DFT results

Mn₅O₈ (space group C2/m) (ion: Cu, by: interstitial, directions: 3) was studied in HSE06 (on a learned potential's structures, which DFT didn't relax again where its forces were small, with any size correction from that potential's own relaxations, and in HSE06's lattice), where its 3D migration barrier of interstitial Cu (HSE06) equals 0.89 eV.
Within HSE06 (on a learned potential's structures, which DFT didn't relax again where its forces were small, with any size correction from that potential's own relaxations, and in HSE06's lattice), Ba2CoSi2O7 (space group P-421m) (ion: Cu, by: interstitial, directions: 3) (remark: here with no correction for the supercell's size) is found to have a 3D migration barrier of interstitial Cu (HSE06) of 0.59 eV.